{"formula": "CoH(PF3)4 on CoSi2(111) with Si termination and an Cl precoverage of 5.4 per nm²", "case": "lateral cell area: 1.49 nm²", "xc": "rev-vdW-DF2", "longest Co-P bond length within the adsorbate [Å]": 2.07, "longest F-P bond length within the adsorbate [Å]": 1.58, "Co-H bond length within the adsorbate [Å]": 1.50}